DFT results

| Crystal | Symmetry | Case | Theory | Electron affinity [eV] |
|---|---|---|---|---|
| BaO3 | Aea2, No. 41 | (010) face, 3.6 Å film | HSEsol+SOC | 1.3 |